Q: What does HSE06+D3(BJ) give for bromine at the sulfur position (Br_S) (site 2 of 2) in selenium monosulfide (No. 19) (1 out of 16) (remark: doubtful: it includes the strain energy of another functional's geometry)?
A: The substitution energy is 0.64 eV.

Task: estimate the GGA-PBEsol result for Cu substituting for Pd in Sc2Pd2Ge (C2/c) (1 in 12).
Answer: substitution energy 1.00 eV

Task: estimate the r2SCAN meta-GGA result for tin at the gallium position (Sn_Ga) in NbRhCoGa (No. 216) (1 out of 8).
Answer: substitution energy 0.82 eV

Task: estimate the SevenNet-l3i5 (machine-learned potential) result for W substituting for Al in Ti3AlC (R-3m) (1 in 7).
Answer: substitution energy 1.31 eV

Q: What does BEEF-vdW give for copper at the zinc position (Cu_Zn) in ordered Cd0.75Zn0.25S0.75Se0.25 (No. 8) (1 out of 4) (remark: doubtful: it includes the strain energy of another functional's geometry)?
A: The substitution energy is 1.78 eV.

Task: estimate the r2SCAN+rVV10 result for bromine at the tellurium position (Br_Te) in NiAs-type palladium monotelluride (1 out of 16) (remark: doubtful: it includes the strain energy of another functional's geometry).
Answer: substitution energy 0.01 eV

Task: estimate the r2SCAN meta-GGA result for magnesium at the indium position (Mg_In) in Au4InSn2 (No. 55) (1 out of 4).
Answer: substitution energy -0.37 eV

Q: What does GGA-PBEsol give for tellurium at the sulfur position (Te_S) in a sheet of NbS2H (1 out of 18)?
A: The substitution energy is 0.86 eV.